Computed values

BLYP predicts that tetragonal Ta3W2 (I4/mmm, no. 139) has a formation energy of -0.09 eV/atom. WC predicts that monoclinic SrMgO4 (C2, no. 5) (+1.5% biaxial strain in the (100) plane, other dimensions held) has a calculated band gap of 2.69 eV.